Calculated properties

1. sodium bismuth fluoride (NaBiF4) (P4/mmm, no. 123): M11-L hole effective mass (harmonic mean over directions) 5.682 m_0
2. ordered Ga0.2Al0.8P (I-4, no. 82): r²SCAN+D3(BJ) hole effective mass (harmonic mean over directions) 0.337 m_0
3. Li2AgIrCl6 (P-3m1, no. 164): SCAN hole effective mass (harmonic mean over directions) 2.196 m_0
4. CaGe4O9 (C2, no. 5): LDA (remark: doubtful) hole effective mass (harmonic mean over directions) 4.102 m_0
5. LaTlOSe2 (Aem2): GGA-PBEsol hole effective mass (harmonic mean over directions) 0.489 m_0
6. LuSbI6 (C2, no. 5): r²SCAN+D3(BJ) hole effective mass (harmonic mean over directions) 1.014 m_0
7. K3RbBeSb2 (R3m, no. 160): mTASK (remark: doubtful) hole effective mass (harmonic mean over directions) 3.479 m_0
8. BaLu2Se4 (Fd-3m): r²SCAN+D3(BJ)-ATM hole effective mass (harmonic mean over directions) 0.812 m_0
9. In2AlGaSe4 (P1): r²SCAN+D4 hole effective mass (harmonic mean over directions) 0.508 m_0
10. ordered K0.5Na0.5AuTe (Amm2, no. 38): GGA-PBEsol (remark: doubtful: it relaxed to a cell whose proportions differ from the given one's by over 8%) hole effective mass (harmonic mean over directions) 0.542 m_0
11. RbCdYBr3Cl3 (P1): r²SCAN-L (remark: doubtful) hole effective mass (harmonic mean over directions) 2.740 m_0
12. Sr2AlVO6 (Fm-3m, no. 225): LDA (VWN) (remark: doubtful) hole effective mass (harmonic mean over directions) 1.077 m_0